Computed values

crystal, symmetry, case, theory, remark, D(E) averaged from about 0.2 eV below to about 0.2 eV above E_F [states/eV per atom]
Ag4Cu, No. 47, "(110) surface plane, 4.5 Å thick", r²SCAN+SOC, doubtful, 0.352
NbW2, No. 164, "(10-10) surface plane, 7.8 Å thick", HSE06, -, 0.700
CsCl-type RhGa, -, "(110) surface plane, 6.4 Å thick", r²SCAN, -, 0.493
BaCaIrGa, R3m, "(11-20) surface, 4.3 Å film", LDA, -, 0.677